Crystal, Space group, Case, Method, Remark, Result
rhombohedral CsH2KPt, R3m, -, SevenNet-l3i5 (machine-learned potential), -, lowest zone-center optical phonon frequency (negative if imaginary) 45.82 cm-1
L21 AlCo2Mn, -, -, hybrid DFT (HSE06), doubtful, lowest zone-center optical phonon frequency (negative if imaginary) 181.6 cm-1
ZrNb2C2, Immm, -, DFT-PBEsol, -, lowest zone-center optical phonon frequency (negative if imaginary) 169.6 cm-1
monoclinic Ag2CuO6Pd3, P2/m, -, hybrid DFT (HSE06), -, lowest zone-center optical phonon frequency (negative if imaginary) 60.27 cm-1
rhombohedral Bi2Ge2STe4, R3m, -, rVV10, -, lowest zone-center optical phonon frequency (negative if imaginary) 21.74 cm-1
Ag9Li, P4/mmm, -, PET-OMat-S (machine-learned potential), -, lowest zone-center optical phonon frequency (negative if imaginary) 30.96 cm-1
cubic CTaZr3, Pm-3m, -, HISS, -, lowest zone-center optical phonon frequency (negative if imaginary) 99.89 cm-1
orthorhombic CuMoRh2, Pmmm, -, hybrid DFT (HSE06), -, lowest zone-center optical phonon frequency (negative if imaginary) 128.3 cm-1
tetragonal AgLaMg4, P4/mmm, on the lattice of Mg4ScAg, DFT-PBEsol, -, lowest zone-center optical phonon frequency (negative if imaginary) 73.72 cm-1
Sr2AsI, R-3m, -1.5% uniaxial strain along [1-100], hybrid DFT (HSE06), -, lowest zone-center optical phonon frequency (negative if imaginary) 52.02 cm-1
trigonal Cd2Pb4Se5Te, P-3m1, +1.5% biaxial strain in the (0001) plane, hybrid DFT (HSE06), -, lowest zone-center optical phonon frequency (negative if imaginary) 17.72 cm-1
TaIr2Ni, P4/mmm, -, DFT (LDA), -, lowest zone-center optical phonon frequency (negative if imaginary) 117.8 cm-1
rhombohedral InLu2N5Sc2, R3m, -, DFT-PBEsol, -, lowest zone-center optical phonon frequency (negative if imaginary) 77.36 cm-1
hexagonal AsGeNa, P63mc, -, DFT-PBEsol, -, lowest zone-center optical phonon frequency (negative if imaginary) 40.30 cm-1
rhombohedral Al2As6Ga5P, R3m, -, DFT-PBEsol, -, lowest zone-center optical phonon frequency (negative if imaginary) 34.76 cm-1
BaScSiF, P4/nmm, "+1.5% biaxial strain in the (100) plane, other dimensions held", hybrid DFT (HSE06), -, lowest zone-center optical phonon frequency (negative if imaginary) 53.44 cm-1
orthorhombic AgZn3, Cmmm, on the lattice of Cd3Ag, hybrid DFT (HSE06), -, lowest zone-center optical phonon frequency (negative if imaginary) 29.08 cm-1
rhombohedral NiTi2V3, R-3m, -, DFT (r2SCAN), -, lowest zone-center optical phonon frequency (negative if imaginary) 155.3 cm-1
orthorhombic HfNNb, Pmn21, -, DFT-PBEsol, -, lowest zone-center optical phonon frequency (negative if imaginary) 131.1 cm-1; λ_e-ph 0.214; electron mean free path at 300 K 9.298 nm
rhombohedral GeO6PbSc2, R3, on the lattice of PbSc2SnO6, DFT-PBEsol, -, lowest zone-center optical phonon frequency (negative if imaginary) 55.52 cm-1
rhombohedral O2PbV, R-3m, +2% uniaxial strain along [1-100], CHGNet 0.3.0 (machine-learned potential), -, lowest zone-center optical phonon frequency (negative if imaginary) -41.30 cm-1
Rh2CdMg3, Cmmm, -, DFT-PBEsol, -, lowest zone-center optical phonon frequency (negative if imaginary) 58.68 cm-1
monoclinic CoRhTa, C2/m, -1% biaxial strain in the (001) plane, DFT (r2SCAN), -, lowest zone-center optical phonon frequency (negative if imaginary) 112.4 cm-1
tetragonal Ag2MgS4Sn, P-42m, -, PET-OMat-S (machine-learned potential), -, lowest zone-center optical phonon frequency (negative if imaginary) 26.35 cm-1